Relaxed structures from a DFT study of Ru on In's site in InAl3P4 (P-43m)

They can include metastable forms and reference structures, such as a clean host or a free molecule. Learned potentials proposed many of the starting structures, and made any amorphous part.

A periodic cell (Al18In5P24Ru, charge -1), relaxed in r2SCAN:
48
Lattice="-5.5794 -5.5794 5.5794 -5.5794 5.5794 5.5794 -5.5794 0 -11.1589" pbc="T T T"
P -7.051 1.47 -7.026
Al -8.421 -2.868 -5.597
In -5.587 -0.001 -5.575
Al -8.369 2.869 -5.611
P -9.871 -4.318 -4.332
P -7.079 -1.479 -4.151
P -9.702 1.513 -4.147
Al -11.16 -2.879 -2.877
Al -5.599 -2.785 -2.806
Al -13.89 0.016 -2.841
Al -8.383 0.016 -2.817
Al -11.175 2.893 -2.849
Al -2.75 0.015 -2.712
P -7.061 -4.131 -1.49
P -9.698 -1.499 -1.512
P -4.156 -1.448 -1.457
P -12.585 1.495 -1.512
P -9.69 4.147 -1.467
P -15.248 -1.27 -1.447
P -7.037 1.451 -1.449
In -11.145 0 -0.063
Al -8.369 -2.792 0
Al -8.366 2.808 0
In -5.589 -0.003 0.05
P -12.578 -1.443 1.448
P -1.468 -1.239 1.419
P -9.701 1.451 1.444
P -9.68 -4.131 1.485
P -7.036 -1.497 1.508
P -4.154 1.489 1.503
P -7.043 4.157 1.461
Al -13.989 0.012 2.708
Al -11.14 -2.782 2.801
Al -8.354 0.017 2.812
Al -2.843 0.011 2.832
Al -5.566 2.884 2.834
Al -5.585 -2.885 2.877
P -9.658 -1.478 4.144
P -4.146 -1.471 4.143
P -7.035 1.512 4.145
P -6.877 -4.321 4.343
Al -8.32 -2.862 5.595
In -11.144 0.006 5.566
In -5.574 0.017 5.573
Al -8.362 2.874 5.61
Ru -5.563 5.377 5.563
P -7.007 -1.463 7.006
P -9.685 1.475 7.026

A periodic cell (Al18In5P24Ru, charge -1, atomic moments summing to 1.3 μB), relaxed in r2SCAN:
48
Lattice="-5.5794 -5.5794 5.5794 -5.5794 5.5794 5.5794 -5.5794 0 -11.1589" pbc="T T T"
P -7.074 1.482 -7.022
Al -8.412 -2.865 -5.582
In -5.613 0 -5.59
Al -8.406 2.873 -5.593
P -9.779 -4.291 -4.2
P -12.6 -1.48 -4.134
P -7.069 -1.481 -4.139
P -9.711 1.489 -4.137
Al -11.151 -2.864 -2.833
Al -5.589 -2.79 -2.795
Al -8.382 0.007 -2.812
Al -2.785 0.006 -2.792
Al -11.172 2.872 -2.838
P -9.699 -1.482 -1.489
P -4.137 -1.446 -1.469
P -7.037 1.445 -1.455
P -12.596 1.479 -1.498
P -7.024 -4.129 -1.45
P -9.699 4.133 -1.449
Al -8.367 -2.794 -0.002
In -11.154 -0.001 -0.038
In -5.577 -0.002 0.029
Al -8.368 2.792 -0.002
P -9.713 -4.129 1.445
P -1.386 -1.271 1.378
P -7.036 4.137 1.441
P -7.033 -1.481 1.484
P -12.597 -1.441 1.461
P -9.7 1.446 1.452
P -4.141 1.478 1.492
Al -5.585 -2.868 2.827
Al -11.15 -2.79 2.788
Al -13.951 0.007 2.786
Al -8.354 0.007 2.806
Al -2.8 -0.004 2.797
Al -5.566 2.872 2.829
P -9.665 -1.485 4.13
P -4.133 -1.485 4.126
P -7.026 1.489 4.132
P -6.961 -4.294 4.199
Ru -5.576 -5.576 5.576
Al -8.324 -2.864 5.578
In -11.12 -0.002 5.578
In -5.576 -0.001 5.574
Al -8.328 2.873 5.589
P -9.662 1.481 7.016
Al -8.356 -0.003 8.354
P -9.77 -1.276 9.772

A periodic cell (Al18In5P24Ru, charge +1), relaxed in r2SCAN:
48
Lattice="-5.5794 -5.5794 5.5794 -5.5794 5.5794 5.5794 -5.5794 0 -11.1589" pbc="T T T"
P -7.065 1.477 -7.013
Al -8.393 -2.808 -5.635
In -5.599 -0.013 -5.565
Al -8.4 2.811 -5.538
P -9.843 -4.253 -4.261
P -7.074 -1.496 -4.141
P -9.708 1.434 -4.124
Al -11.212 -2.811 -2.812
Al -8.373 -0.028 -2.793
Al -2.785 -0.044 -2.778
Al -11.124 2.814 -2.825
Al -5.581 2.763 -2.787
P -7.066 -4.149 -1.492
P -9.709 -1.507 -1.491
P -4.159 -1.462 -1.468
P -7.046 1.433 -1.455
P -12.61 1.483 -1.501
P -9.713 4.127 -1.454
Al -8.378 -2.825 -0.01
In -11.159 -0.014 -0.048
In -5.597 -0.013 0.025
Ru -0.015 -0.003 -0.007
Al -8.38 2.773 -0.008
P -1.354 -1.331 1.328
P -12.598 -1.46 1.447
P -9.714 1.431 1.439
P -7.043 4.131 1.43
P -9.69 -4.147 1.473
P -7.047 -1.505 1.471
P -4.154 1.482 1.486
Al -5.55 -2.814 2.792
Al -13.971 -0.043 2.758
Al -8.382 -0.027 2.775
Al -2.784 0.045 2.777
Al -11.179 2.764 2.767
Al -5.638 2.817 2.808
P -9.68 -1.501 4.118
P -4.113 -1.45 4.089
P -7.05 1.433 4.111
P -6.923 -4.251 4.247
P -4.253 4.25 4.243
In -11.151 -0.014 5.542
Al -8.357 2.812 5.523
Al -8.366 -2.807 5.621
In -5.586 -0.004 5.57
P -9.695 1.479 6.997
P -7.067 -1.44 7.051
Al -8.399 0.047 8.366

A periodic cell (Al18In5P24Ru, charge +3, atomic moments summing to 1.3 μB), relaxed in r2SCAN with forces of up to 0.11 eV/Å left:
48
Lattice="-5.5794 -5.5794 5.5794 -5.5794 5.5794 5.5794 -5.5794 0 -11.1589" pbc="T T T"
Al -8.377 0.082 -8.352
P -7.056 1.489 -6.995
Al -8.348 -2.78 -5.646
In -5.591 -0.007 -5.546
Al -8.37 2.804 -5.501
P -9.834 -4.232 -4.257
P -7.06 -1.49 -4.127
P -9.698 1.438 -4.119
Al -11.222 -2.785 -2.778
Al -8.359 -0.029 -2.78
Al -2.806 -0.047 -2.795
Al -11.078 2.8 -2.791
Al -5.58 2.771 -2.78
P -7.045 -4.129 -1.491
P -9.684 -1.51 -1.485
P -7.044 1.446 -1.451
P -12.586 1.489 -1.491
P -4.148 -1.442 -1.45
P -9.704 4.156 -1.447
Al -8.367 -2.833 -0.001
In -11.119 -0.012 -0.041
In -5.612 -0.012 0.027
Al -8.365 2.784 -0.002
P -1.318 -1.306 1.318
P -12.58 -1.436 1.443
P -9.69 1.447 1.445
P -7.03 4.161 1.435
P -9.691 -4.129 1.485
P -7.047 -1.506 1.477
P -4.156 1.49 1.488
Al -5.515 -2.786 2.771
Al -13.928 -0.048 2.784
Al -8.376 -0.029 2.773
Al -11.161 2.771 2.769
Al -5.66 2.805 2.783
P -9.673 -1.495 4.115
P -4.099 -1.444 4.097
P -7.037 1.437 4.115
P -6.906 -4.236 4.261
In -11.137 -0.008 5.532
Al -8.364 2.798 5.499
Ru -5.58 -5.559 5.581
Al -8.388 -2.78 5.642
In -5.574 0.006 5.573
P -9.684 1.485 6.994
P -7.056 -1.435 7.055
Al -8.358 0.082 8.344
P -9.848 -1.303 9.842

A periodic cell (Al18In5P24Ru, charge -3), relaxed in r2SCAN:
48
Lattice="-5.5794 -5.5794 5.5794 -5.5794 5.5794 5.5794 -5.5794 0 -11.1589" pbc="T T T"
P -6.947 -1.212 -9.774
P -9.715 -1.521 -7.012
P -7.101 1.487 -7.023
Ru -11.152 -5.545 -5.573
Al -8.435 -2.926 -5.551
In -11.145 -0.011 -5.578
In -5.63 0.018 -5.602
Al -8.422 2.931 -5.617
P -9.762 -4.347 -4.175
P -12.575 -1.512 -4.14
P -7.071 -1.473 -4.138
P -9.711 1.524 -4.138
Al -11.13 -2.922 -2.848
Al -5.585 -2.767 -2.778
Al -13.922 -0.05 -2.788
Al -8.387 0.031 -2.821
Al -2.779 0.044 -2.801
Al -11.2 2.919 -2.846
P -9.695 -1.467 -1.492
P -4.126 -1.422 -1.469
P -12.591 1.474 -1.501
P -7.032 1.464 -1.455
P -6.992 -4.11 -1.411
P -15.352 -1.208 -1.371
P -9.69 4.141 -1.437
Al -8.358 -2.761 0.007
In -11.152 0.01 -0.034
In -5.568 0.014 0.041
Al -8.36 2.807 0.008
P -9.727 -4.108 1.426
P -7.026 4.148 1.444
P -7.022 -1.465 1.504
P -12.593 -1.42 1.48
P -9.693 1.461 1.466
P -4.131 1.476 1.509
Al -11.137 -2.766 2.788
Al -13.941 0.045 2.812
Al -8.332 0.034 2.832
Al -2.797 -0.048 2.797
Al -5.59 -2.923 2.86
Al -5.522 2.923 2.858
P -9.643 -1.478 4.143
P -6.96 -4.346 4.185
P -7.008 1.524 4.151
Al -8.281 -2.922 5.564
In -11.081 0.016 5.606
Al -8.298 2.93 5.63
P -9.618 1.488 7.037

A periodic cell (Al18In5P24Ru, charge -3, atomic moments summing to 1.3 μB), relaxed in r2SCAN:
48
Lattice="-5.5794 -5.5794 5.5794 -5.5794 5.5794 5.5794 -5.5794 0 -11.1589" pbc="T T T"
P -7.044 1.463 -7.047
Al -8.443 -2.865 -5.55
In -5.586 0.01 -5.596
Al -8.406 2.851 -5.639
P -9.843 -4.274 -4.276
P -7.054 -1.455 -4.139
P -9.709 1.491 -4.14
Al -11.128 -2.869 -2.876
Al -5.586 -2.767 -2.789
Al -8.387 0.019 -2.813
Al -11.211 2.857 -2.846
Al -2.723 0.055 -2.72
P -7.044 -4.119 -1.468
P -9.706 -1.466 -1.48
P -4.117 -1.446 -1.458
P -12.622 1.47 -1.477
P -7.036 1.461 -1.456
P -9.697 4.132 -1.475
P -15.324 -1.331 -1.403
Al -8.367 -2.77 0
In -11.174 0.002 -0.035
In -5.563 0.004 0.023
Al -8.37 2.814 -0.001
P -1.406 -1.326 1.392
P -9.694 -4.119 1.465
P -7.026 -1.462 1.475
P -12.618 -1.444 1.452
P -9.705 1.457 1.45
P -4.117 1.467 1.471
P -7.038 4.136 1.466
Al -14.013 0.055 2.714
Al -11.152 -2.766 2.784
Al -8.349 0.019 2.808
Al -2.767 -0.034 2.764
Al -5.528 2.857 2.84
Al -5.607 -2.872 2.869
P -9.68 -1.458 4.132
P -4.123 -1.473 4.122
P -7.027 1.49 4.138
P -6.894 -4.272 4.27
Al -8.292 -2.864 5.547
In -11.146 0.01 5.586
In -5.574 -0.018 5.573
Al -8.329 2.852 5.636
Ru -5.577 5.46 5.573
P -7.028 -1.466 7.026
P -9.69 1.464 7.042
Al -8.387 -0.032 8.388

A periodic cell (Al18In5P24Ru, charge -2, atomic moments summing to 1.9 μB), relaxed in r2SCAN:
48
Lattice="-5.5794 -5.5794 5.5794 -5.5794 5.5794 5.5794 -5.5794 0 -11.1589" pbc="T T T"
Al -8.323 -0.029 -8.411
P -7.042 1.466 -7.042
Al -8.42 -2.833 -5.562
In -5.584 0.005 -5.597
Al -8.414 2.829 -5.621
P -9.802 -4.218 -4.226
P -7.043 -1.458 -4.133
P -9.705 1.464 -4.127
Al -11.139 -2.835 -2.845
Al -5.581 -2.779 -2.787
Al -8.375 0.005 -2.799
Al -11.199 2.829 -2.837
Al -2.738 0.035 -2.743
P -7.04 -4.128 -1.462
P -9.706 -1.463 -1.468
P -4.109 -1.456 -1.458
P -12.626 1.466 -1.47
P -7.032 1.455 -1.452
P -9.701 4.123 -1.472
Al -8.368 -2.784 -0.002
In -11.178 0 -0.023
In -5.557 0.001 0.012
Al -8.369 2.806 -0.001
P -1.359 -1.353 1.358
P -9.708 1.454 1.448
P -9.697 -4.127 1.458
P -12.624 -1.453 1.452
P -7.028 -1.459 1.461
P -4.112 1.465 1.464
P -7.033 4.128 1.463
Al -13.998 0.036 2.737
Al -11.157 -2.78 2.781
Al -5.597 -2.835 2.838
Al -8.361 0.005 2.793
Al -5.539 2.829 2.83
P -9.691 -1.462 4.124
P -4.112 -1.459 4.11
P -7.03 1.463 4.124
P -6.935 -4.217 4.22
Al -8.314 -2.832 5.558
In -11.147 0.004 5.585
In -5.574 -0.013 5.575
Al -8.321 2.828 5.617
P -7.04 -1.454 7.04
P -9.694 1.467 7.038
Al -8.412 -0.029 8.404
P -9.796 -1.356 9.793
Ru -11.158 -0.001 11.154

A periodic cell (Al18In5P24Ru, atomic moments summing to 0.6 μB), relaxed in r2SCAN:
48
Lattice="-5.5794 -5.5794 5.5794 -5.5794 5.5794 5.5794 -5.5794 0 -11.1589" pbc="T T T"
P -7.045 1.474 -7.021
Al -8.397 -2.828 -5.617
In -5.582 -0.003 -5.57
Al -8.373 2.841 -5.579
P -9.836 -4.272 -4.291
P -7.068 -1.48 -4.147
P -12.605 -1.449 -4.129
P -9.696 1.481 -4.136
Al -11.172 -2.84 -2.842
Al -5.594 -2.793 -2.807
Al -8.372 0 -2.804
Al -11.147 2.856 -2.836
Al -2.767 -0.012 -2.744
P -7.054 -4.134 -1.487
P -9.695 -1.496 -1.498
P -4.151 -1.453 -1.458
P -12.592 1.489 -1.503
P -9.695 4.14 -1.462
P -15.311 -1.296 -1.391
P -7.036 1.448 -1.449
In -11.145 -0.002 -0.051
Al -8.367 -2.805 -0.002
In -5.588 -0.004 0.04
Al -8.368 2.797 -0.002
P -12.584 -1.447 1.449
P -1.419 -1.288 1.386
P -9.701 1.447 1.445
P -9.682 -4.133 1.483
P -7.038 -1.493 1.492
P -4.15 1.488 1.498
P -7.038 4.145 1.454
Al -13.97 -0.012 2.738
Al -11.146 -2.793 2.8
Al -5.565 -2.842 2.834
Al -8.364 0.001 2.799
Al -2.808 0.03 2.807
Al -5.59 2.857 2.829
P -9.667 -1.482 4.137
P -4.129 -1.454 4.12
P -7.038 1.481 4.132
P -6.91 -4.267 4.288
Al -8.342 -2.826 5.614
In -11.147 -0.002 5.561
In -5.575 0.014 5.575
Al -8.358 2.844 5.575
Ru -5.578 5.5 5.571
P -9.688 1.476 7.016
Al -8.348 0.028 8.345

A periodic cell (Al18In5P24Ru, charge +2, atomic moments summing to 0.7 μB), relaxed in r2SCAN:
48
Lattice="-5.5794 -5.5794 5.5794 -5.5794 5.5794 5.5794 -5.5794 0 -11.1589" pbc="T T T"
P -6.907 -1.321 -9.823
P -7.066 1.474 -7.017
Al -8.374 -2.806 -5.646
In -5.606 -0.017 -5.557
Al -8.386 2.803 -5.53
P -9.861 -4.252 -4.247
P -7.077 -1.505 -4.133
P -9.703 1.431 -4.132
Al -11.222 -2.794 -2.796
Al -2.806 -0.053 -2.784
Al -8.371 -0.031 -2.789
Al -11.103 2.798 -2.816
Al -5.587 2.757 -2.79
P -7.061 -4.148 -1.492
P -9.702 -1.511 -1.491
P -4.165 -1.46 -1.459
P -7.049 1.437 -1.455
P -12.594 1.479 -1.496
P -9.715 4.142 -1.457
Al -8.377 -2.83 -0.009
In -11.142 -0.017 -0.043
In -5.612 -0.015 0.02
Ru -0.016 0.005 -0.007
Al -8.38 2.777 -0.008
P -12.593 -1.456 1.438
P -9.709 1.435 1.44
P -7.042 4.145 1.433
P -9.695 -4.144 1.474
P -7.052 -1.508 1.472
P -4.169 1.481 1.481
Al -5.536 -2.795 2.777
Al -13.951 -0.052 2.764
Al -8.387 -0.032 2.771
Al -2.808 0.058 2.78
Al -11.175 2.758 2.768
Al -5.661 2.802 2.798
P -9.68 -1.509 4.111
P -4.109 -1.452 4.096
P -7.057 1.431 4.117
P -6.904 -4.248 4.232
P -4.283 4.262 4.232
In -11.145 -0.018 5.536
Al -8.374 2.802 5.513
Al -8.384 -2.804 5.632
In -5.587 -0.003 5.567
P -7.067 -1.442 7.046
P -9.693 1.472 7.004
Al -8.372 0.059 8.363

A periodic cell (Al36In11P48Ru, charge -1, atomic moments summing to 1.3 μB), relaxed in r2SCAN:
96
Lattice="5.5794 11.1589 5.5794 5.5794 5.5794 -11.1589 -5.5794 11.1589 -5.5794" pbc="T T T"
P 1.365 18.006 -15.361
Al -0.011 14.027 -13.993
P 1.463 15.282 -12.601
Al 2.791 13.943 -11.157
In 0.003 16.748 -11.165
Al 2.793 19.537 -11.166
P 4.13 9.673 -9.709
P 1.466 12.607 -9.696
P -1.447 15.279 -9.71
P 4.124 15.284 -9.705
P 1.463 18.204 -9.699
P 4.128 20.879 -9.712
Al 5.595 8.289 -8.416
Al 2.797 11.13 -8.374
Al 0.003 13.945 -8.366
Al 5.581 13.949 -8.369
Al 2.789 16.738 -8.366
Al 5.585 19.542 -8.373
Al 2.793 22.333 -8.374
P 7.028 9.681 -7.063
P 4.129 23.807 -7.065
P 4.112 7.04 -7.031
P 1.449 9.699 -7.027
P -1.456 12.618 -7.046
P 4.118 12.613 -7.044
P 1.448 15.293 -7.024
P 7.027 15.29 -7.042
P 9.773 18.039 -6.957
P 4.114 18.212 -7.044
P 7.054 20.848 -7.027
P 1.452 20.875 -7.037
Al -2.831 8.444 -5.592
Al 2.792 8.367 -5.574
In -0.007 11.169 -5.577
In 5.606 11.172 -5.593
Al -2.844 13.862 -5.561
Al 2.79 13.951 -5.579
Al 8.421 14.038 -5.565
In -0.016 16.747 -5.554
In 5.582 16.753 -5.586
Al 2.784 19.538 -5.575
Al 8.407 19.459 -5.596
In 5.582 22.331 -5.6
P 9.797 15.464 -4.199
P 1.463 7.027 -4.112
P -1.444 9.703 -4.117
P 4.135 9.715 -4.131
P 1.458 12.625 -4.116
P 7.065 12.652 -4.136
P -1.487 15.257 -4.132
P 4.121 15.295 -4.128
P 1.443 18.226 -4.098
P 7.026 18.202 -4.116
P 4.123 20.875 -4.131
Al 2.784 5.549 -2.78
Al 0 8.364 -2.789
Al 5.579 8.373 -2.788
Al -2.801 11.155 -2.8
Al 2.792 11.159 -2.79
Al -0.008 13.958 -2.786
Al 5.584 13.96 -2.795
Al -2.783 16.739 -2.783
Al 8.377 16.74 -2.806
Al 2.785 16.753 -2.787
Al 5.57 19.531 -2.793
Al 2.772 22.315 -2.781
Al 0.015 19.612 -2.744
P -1.459 7.028 -1.459
P 4.114 7.033 -1.461
P 1.454 9.704 -1.456
P -1.464 12.622 -1.463
P 4.115 12.632 -1.465
P 1.448 15.299 -1.451
P 7.03 15.294 -1.456
P -1.462 18.232 -1.462
P 4.096 18.224 -1.45
P 1.448 4.09 -1.449
P 1.384 21.026 -1.37
In -0.001 5.559 -0.001
Al 2.788 8.369 0.002
In -0.002 11.172 -0.002
In 5.571 11.174 0.004
Al 2.786 13.961 0.007
Al 8.365 13.951 -0.008
In 5.561 16.749 0.004
In -0.001 16.782 -0.001
P 4.116 9.709 1.446
P 7.042 12.621 1.448
P 1.456 7.029 1.457
P 1.457 12.622 1.458
P 4.132 15.267 1.477
P 1.46 18.226 1.46
Al 2.801 11.168 2.8
Al 5.56 13.875 2.83
Al 2.78 16.736 2.781
Ru 5.576 11.163 5.567

A periodic cell (Al36In11P48Ru, charge +1), relaxed in r2SCAN:
96
Lattice="5.5794 11.1589 5.5794 5.5794 5.5794 -11.1589 -5.5794 11.1589 -5.5794" pbc="T T T"
Ru 0.004 16.74 -16.732
Al 0.04 13.985 -13.969
P 1.456 15.3 -12.601
In 0.001 11.181 -11.152
Al 2.796 13.962 -11.15
Al 2.79 19.531 -11.162
Al 2.815 8.362 -11.112
In 0.003 16.761 -11.148
P 4.129 9.734 -9.702
P 1.459 12.635 -9.694
P -1.454 15.297 -9.704
P 4.122 15.306 -9.699
P 1.464 18.211 -9.696
P 7.064 18.2 -9.672
P 4.128 20.868 -9.706
P 7.042 23.768 -9.694
Al 2.808 5.633 -8.388
Al -0.016 8.393 -8.355
Al 5.544 8.36 -8.394
Al -2.812 11.213 -8.352
Al 2.787 11.177 -8.36
Al 0.006 13.975 -8.364
Al 5.577 13.964 -8.375
Al 2.785 16.751 -8.357
Al 5.585 19.534 -8.364
Al 2.797 22.329 -8.378
P 7.031 9.677 -7.063
P 4.134 23.81 -7.071
P 4.121 7.055 -7.028
P 1.453 9.718 -7.033
P -1.451 12.634 -7.038
P 4.122 12.639 -7.038
P 1.452 15.305 -7.013
P 7.023 15.304 -7.031
P 4.111 18.222 -7.032
P 7.059 20.841 -7.016
P 1.46 20.883 -7.034
P 9.844 18.072 -6.892
Al 2.804 2.815 -5.595
In 0.005 5.602 -5.578
Al 2.793 8.396 -5.573
In 0.01 11.183 -5.577
In 5.597 11.179 -5.602
Al -2.815 13.94 -5.614
Al 2.791 13.965 -5.571
Al 8.393 13.986 -5.618
In -0.022 16.758 -5.562
In 5.566 16.763 -5.58
Al 2.773 19.544 -5.568
Al -2.812 8.405 -5.537
P -4.255 12.496 -4.256
P 9.83 15.425 -4.249
P 1.464 7.056 -4.12
P -1.442 9.722 -4.124
P 4.145 9.726 -4.129
P 1.462 12.632 -4.114
P 7.074 12.652 -4.141
P -1.484 15.258 -4.128
P 4.124 15.304 -4.119
P 1.437 18.233 -4.082
P 7.019 18.216 -4.116
P 4.089 20.887 -4.1
Al 0.045 2.781 -2.764
Al -2.778 5.573 -2.778
Al 2.797 5.597 -2.792
Al 0.007 8.383 -2.783
Al 5.587 8.385 -2.788
Al -2.808 11.138 -2.808
Al 2.801 11.171 -2.795
Al -0.005 13.952 -2.788
Al 5.588 13.964 -2.804
Al 2.78 16.751 -2.781
Al -0.041 19.568 -2.764
P 1.457 4.153 -1.451
P -1.462 7.055 -1.461
P 4.121 7.059 -1.456
P 1.459 9.726 -1.458
P -1.481 12.621 -1.48
P 4.125 12.641 -1.466
P 1.452 15.288 -1.45
P 7.056 15.307 -1.488
P -1.465 18.192 -1.465
P 4.087 18.232 -1.444
P 1.329 21.005 -1.326
In 0.002 5.613 0.001
Al 2.782 8.384 -0.003
In 0.001 11.175 0.002
In 5.578 11.182 -0.012
Al 2.793 13.954 0.007
In -0.002 16.748 -0.001
P 4.125 9.723 1.443
P 7.042 12.638 1.438
P 1.464 7.052 1.466
P 4.143 15.26 1.48
Al 2.78 5.57 2.781
Al 2.815 11.139 2.816

A periodic cell (Al36In11P48Ru, charge -2, atomic moments summing to 1.9 μB), relaxed in r2SCAN:
96
Lattice="5.5794 11.1589 5.5794 5.5794 5.5794 -11.1589 -5.5794 11.1589 -5.5794" pbc="T T T"
P 1.452 15.28 -12.628
Al 2.779 13.952 -11.171
In 0 16.744 -11.182
Al 2.792 19.532 -11.168
P 4.125 9.692 -9.705
P 1.457 12.613 -9.703
P -1.45 15.284 -9.712
P 4.129 15.277 -9.71
P 1.461 18.196 -9.701
P 4.131 20.861 -9.707
Al 5.61 8.311 -8.424
Al 2.792 11.141 -8.378
Al -0.011 13.938 -8.366
Al 5.593 13.955 -8.36
Al 2.793 16.73 -8.37
Al 5.594 19.53 -8.366
Al 2.794 22.318 -8.366
Al 5.545 25.154 -8.424
P 4.116 7.038 -7.053
P 1.446 9.704 -7.03
P 7.027 9.691 -7.049
P -1.474 12.617 -7.043
P 4.119 12.615 -7.043
P 1.448 15.283 -7.033
P 7.05 15.278 -7.031
P 4.121 18.196 -7.039
P 1.454 20.862 -7.03
P 7.049 20.851 -7.023
P 4.121 23.786 -7.045
Al 2.792 8.358 -5.59
In -0.023 11.166 -5.579
In 5.598 11.166 -5.584
Al 2.791 13.948 -5.579
In -0.005 16.745 -5.561
In 5.602 16.741 -5.582
Al 2.795 19.527 -5.568
Al 8.422 19.47 -5.607
In 5.571 22.314 -5.589
Al -2.845 13.89 -5.549
Al 8.426 13.996 -5.544
P -4.221 12.511 -4.221
P 9.807 15.381 -4.226
P 1.456 7.033 -4.122
P -1.469 9.702 -4.128
P 4.127 9.704 -4.133
P 1.458 12.616 -4.118
P 7.048 12.623 -4.121
P -1.47 15.271 -4.133
P 4.129 15.282 -4.126
P 1.458 18.202 -4.11
P 7.049 18.191 -4.12
P 4.12 20.867 -4.113
Al 2.78 5.562 -2.787
Al -0.013 8.372 -2.801
Al 5.58 8.369 -2.788
Al 2.789 11.15 -2.786
Al -2.844 11.185 -2.843
Al 5.59 13.948 -2.784
Al -0.01 13.953 -2.788
Al -2.778 16.733 -2.778
Al 2.793 16.738 -2.786
Al 8.422 16.699 -2.844
Al 5.582 19.516 -2.801
Al 0.036 19.576 -2.734
Al 2.734 22.279 -2.738
P 1.454 4.111 -1.455
P -1.463 7.033 -1.463
P 4.115 7.035 -1.461
P 1.449 9.697 -1.451
P -1.472 12.613 -1.472
P 4.12 12.616 -1.458
P 7.046 15.287 -1.459
P -1.46 18.208 -1.461
P 4.112 18.207 -1.458
P 1.453 15.281 -1.449
P 1.354 20.96 -1.352
Ru -0.001 0.003 -0.001
In -0.001 5.567 -0.002
Al 2.797 8.375 0.014
In 0 11.181 0
In 5.578 11.162 0.023
Al 8.358 13.937 0.003
Al 2.792 13.95 0.014
In 5.57 16.735 -0.009
In 0 16.765 0
Al 2.735 19.575 -0.033
P 1.46 7.03 1.46
P 4.128 9.698 1.469
P 1.472 12.61 1.472
P 7.04 12.613 1.469
P 4.136 15.271 1.468
P 1.46 18.205 1.461
Al 2.846 11.183 2.845
Al 5.551 13.89 2.843
Al 2.78 16.729 2.779
P 4.221 12.513 4.221

A periodic cell (Al36In11P48Ru, atomic moments summing to 0.6 μB), relaxed in r2SCAN with forces of up to 0.21 eV/Å left:
96
Lattice="5.5794 11.1589 5.5794 5.5794 5.5794 -11.1589 -5.5794 11.1589 -5.5794" pbc="T T T"
Al 0.023 14.004 -14.004
Al 2.791 11.148 -13.936
P 1.457 15.295 -12.614
In -0.03 11.194 -11.163
In 5.576 11.177 -11.153
Al 2.785 13.957 -11.159
In -0.005 16.751 -11.165
In 5.577 16.757 -11.16
Al 2.781 19.525 -11.176
Al 2.765 8.381 -11.144
P 4.112 9.717 -9.711
P 1.45 12.625 -9.701
P 7.04 12.626 -9.696
P -1.455 15.293 -9.702
P 4.121 15.295 -9.707
P 1.451 18.204 -9.704
P 7.045 18.2 -9.687
P 4.117 20.862 -9.717
Al 2.818 5.607 -8.424
Al 5.554 8.321 -8.435
Al -0.019 8.379 -8.357
Al 8.361 11.144 -8.374
Al 2.784 11.163 -8.369
Al 0.004 13.966 -8.364
Al 5.572 13.956 -8.371
Al 2.783 16.746 -8.367
Al 5.574 19.537 -8.37
Al 2.799 22.333 -8.381
Al -2.812 11.166 -8.317
Al 8.378 16.747 -8.328
P 7.015 9.668 -7.077
P 4.128 23.823 -7.076
P 4.114 7.046 -7.041
P 1.453 9.71 -7.034
P -1.444 12.624 -7.033
P 4.116 12.624 -7.037
P 1.452 15.301 -7.018
P 7.015 15.296 -7.036
P 4.106 18.213 -7.033
P 1.459 20.886 -7.037
P 7.013 20.874 -7.021
P 9.733 18.137 -6.897
Al 2.794 2.798 -5.581
In 0.024 5.569 -5.579
Al -2.768 8.371 -5.551
Al 2.794 8.382 -5.579
In 0.011 11.17 -5.571
In 5.601 11.169 -5.604
Al -2.828 13.905 -5.59
Al 2.789 13.958 -5.572
Al 8.406 14.002 -5.606
In -0.014 16.749 -5.552
In 5.562 16.754 -5.581
Al 2.774 19.542 -5.568
P -4.256 12.446 -4.265
P 9.851 15.451 -4.282
P 1.469 7.038 -4.118
P -1.423 9.701 -4.115
P 4.14 9.723 -4.13
P 1.465 12.623 -4.112
P 7.068 12.647 -4.147
P -1.483 15.252 -4.129
P 4.12 15.293 -4.118
P 1.444 18.222 -4.086
P 7.008 18.213 -4.119
P 4.096 20.883 -4.105
Al 2.796 5.582 -2.778
Al 0.021 8.372 -2.774
Al 5.584 8.383 -2.786
Al -2.811 11.14 -2.832
Al 2.802 11.164 -2.783
Al -0.006 13.946 -2.783
Al 5.592 13.957 -2.801
Al 2.786 16.743 -2.775
Al 0.005 2.765 -2.737
Al 0.005 19.571 -2.724
P -1.458 7.047 -1.457
P -1.48 12.608 -1.48
P 4.136 12.63 -1.457
P 7.068 15.292 -1.488
P -1.464 18.19 -1.463
P 1.453 4.135 -1.443
P 4.127 7.05 -1.446
P 1.47 9.714 -1.437
P 1.454 15.279 -1.446
P 4.125 18.189 -1.44
P 1.41 20.94 -1.277
Al 2.807 8.385 0.024
In 5.583 11.175 0.011
Al 2.797 13.95 0.014
In 0.003 16.748 0.004
P 4.137 9.726 1.484
P 7.041 12.624 1.473
P 4.144 15.265 1.478
P 1.475 18.189 1.463
Ru 5.567 11.181 5.497

A periodic cell (Al18In5P24Ru, charge +2, net moment 1 μB), relaxed in HSE06:
48
Lattice="-5.5794 -5.5794 5.5794 -5.5794 5.5794 5.5794 -5.5794 0 -11.1589" pbc="T T T"
P -7.073 1.487 -7.009
Al -8.372 -2.805 -5.659
In -5.61 -0.012 -5.559
Al -8.392 2.813 -5.517
P -9.866 -4.258 -4.266
P -7.079 -1.507 -4.139
P -9.711 1.429 -4.133
Al -11.224 -2.806 -2.805
Al -2.799 -0.055 -2.779
Al -8.378 -0.034 -2.794
Al -11.099 2.813 -2.822
Al -5.581 2.758 -2.785
P -7.067 -4.153 -1.498
P -9.708 -1.52 -1.495
P -4.171 -1.456 -1.462
P -7.051 1.43 -1.464
P -12.589 1.48 -1.508
P -9.715 4.14 -1.447
Al -8.379 -2.835 -0.008
In -11.137 -0.013 -0.046
In -5.614 -0.01 0.023
Ru -0.016 0.008 0.001
Al -8.377 2.77 -0.01
P -1.317 -1.318 1.317
P -12.585 -1.453 1.442
P -9.706 1.433 1.444
P -7.045 4.143 1.428
P -9.694 -4.152 1.478
P -7.045 -1.515 1.473
P -4.169 1.482 1.494
Al -5.536 -2.805 2.785
Al -13.96 -0.058 2.761
Al -8.382 -0.035 2.772
Al -2.791 0.064 2.777
Al -11.179 2.756 2.766
Al -5.662 2.817 2.803
P -9.676 -1.508 4.121
P -4.106 -1.446 4.085
P -7.049 1.429 4.112
P -6.891 -4.26 4.251
P -4.297 4.273 4.252
In -11.146 -0.013 5.537
Al -8.369 2.806 5.498
Al -8.383 -2.808 5.641
In -5.589 -0.009 5.568
P -9.689 1.482 6.997
P -7.073 -1.442 7.057
Al -8.386 0.064 8.365
